DFT (r2SCAN) gives a Ga atom (bonded to 4 O; 3.84 Å from the defect) at interstitial H (charge -1; as a hydroxyl; nearest metals Ga at 2.4 Å, Zn at 2.5 Å, Zn at 2.5 Å, Zn at 2.9 Å and Ga at 3.1 Å) in amorphous InGaZnO4 of low density (5.53 g/cm³) (remark: such values missed their lab check; a learned potential made the glass; it may ionize in a larger cell; metals trap two of the electrons, and in HSE06 such forms are almost never as stable as charge +1; includes a lasting rearrangement of the glass; the sign means little, as η is near 1) a NQCC C_Q for Ga-71 of 13.1 MHz and a quadrupolar asymmetry of 0.91.
PBE0-D3(BJ) gives the gas-phase reaction RuOF → RuF + O (remark: not checked against measurements; a ground state's spin is unsure; spin-orbit coupling is treated only roughly) a ΔH_r(T = 298 K) of 492.0 kJ mol⁻¹ and a ΔS at 298 K and 1 bar of 121 J/(mol K).
ωB97M-V//ωB97X-D3(BJ) predicts that gaseous Ir(O)H (name: hydridooxoiridium) (remark: not checked against measurements) has an IE_v of 9.37 eV, an adiabatic ionization energy of 9.34 eV, an EA (vertical) of 1.84 eV, an adiabatic electron affinity (AEA) of 2.07 eV and an anion VDE of 2.21 eV.
DFT (r2SCAN) predicts that the tetragonal (P42/nmc) phase of ZrO2 doped with Fe on 6.25% of cation sites, with 1.56% of the O sites vacant for charge compensation (stress-free, one quasi-random Zr30Fe2O63 cell) (remark: the same calculation in r2SCAN+rVV10 missed its lab check; the cell is held, and may deform if free) has an ε_r^S (static, mean) of 53.3, a lowest eigenvalue of the clamped static dielectric tensor of 19.5, a middle principal static relative permittivity at fixed strain of 63.0 and an ε_max^S (static, largest principal value) of 77.4.